DFT results

## tetragonal Ca2La4Sn2CN (No. 139)
LDA results
average DOS within approximately ±0.4 eV of the Fermi level: 0.351 states/eV per atom

## trigonal HfNbTiN3 (No. 149)
PBEsol+SOC results
average DOS within approximately ±0.4 eV of the Fermi level: 0.530 states/eV per atom

## tetragonal Ta2VC3 (No. 129), in the unit cell of Ta2NbC3
PBEsol results
average DOS within approximately ±0.4 eV of the Fermi level: 0.457 states/eV per atom

## Ca10MgCd (I4/mmm)
OFR2 results
average DOS within approximately ±0.4 eV of the Fermi level: 0.990 states/eV per atom

## IrInO4 (I41md)
r2SCAN+D3(BJ)-ATM+SOC results
average DOS within approximately ±0.4 eV of the Fermi level: 0.468 states/eV per atom

## HfSn2 (I4/mcm)
r2SCAN+D3(BJ)-ATM results
average DOS within approximately ±0.4 eV of the Fermi level: 0.472 states/eV per atom

## Nb3WMo6 (Amm2)
r2SCAN results
average DOS within approximately ±0.4 eV of the Fermi level: 0.457 states/eV per atom
highest phonon frequency at q = 0 for the cell used in the calculation: 265.8 cm⁻¹

## trigonal HfZr3Se6Te2 (No. 156), +0.75% biaxial strain parallel to (0001)
mBEEF results
average DOS within approximately ±0.4 eV of the Fermi level: 0.183 states/eV per atom

## orthorhombic Y2ZrScP2 (No. 71)
AM05 results
average DOS within approximately ±0.4 eV of the Fermi level: 1.018 states/eV per atom

## hexagonal BaRh6Si4 (No. 187)
SOGGA results
average DOS within approximately ±0.4 eV of the Fermi level: 0.358 states/eV per atom

## orthorhombic LaPdIn2 (No. 63)
LDA results
average DOS within approximately ±0.4 eV of the Fermi level: 0.596 states/eV per atom

## tetragonal Ca6MgCd3Al2 (No. 107)
LDA results
average DOS within approximately ±0.4 eV of the Fermi level: 0.619 states/eV per atom